First-principles data

orthorhombic Cd3InGa2As3S3 in Pmm2, no. 25, carriers: holes by HSE06 hybrid DFT (remark: or more) -> largest principal hole effective mass (HSE06) 50 m_0
MnAlSi in I4mm by HSE06 hybrid DFT (remark: or more) -> largest principal hole effective mass (HSE06) 50 m_0
K6Mg3H4F8 in I-4m2, carriers: holes by HSE06 hybrid DFT (remark: or more) -> largest principal hole effective mass (HSE06) 50 m_0
tetragonal Sr6PbFe4O10Br4Cl2 in P-4m2, no. 115 by HSE06 hybrid DFT (remark: or more, without spin-orbit coupling) -> largest principal hole effective mass (HSE06) 50 m_0
tetragonal MgAl2GeSe2 in I-4m2, no. 119 by HSE06 hybrid DFT (remark: or more) -> largest principal hole effective mass (HSE06) 50 m_0
hexagonal ZnIn2S4 in P-3m1, no. 164 by HSE06 hybrid DFT (remark: or more) -> largest principal hole effective mass (HSE06) 50 m_0
monoclinic ZrNb2WO4(AsO4)4 in Pm, no. 6 by HSE06 hybrid DFT (remark: or more) -> largest principal hole effective mass (HSE06) 50 m_0
tetragonal K7Mg6CdH8F13 in P-4m2, no. 115, carriers: holes by HSE06 hybrid DFT (remark: or more) -> largest principal hole effective mass (HSE06) 50 m_0, minimum vertical separation between the two highest valence bands near the VBM (HSE06) 3.00 eV
tetragonal ZrNbWO6(AsO4) in P42, no. 77, carriers: holes by HSE06 hybrid DFT (remark: or more) -> largest principal hole effective mass (HSE06) 50 m_0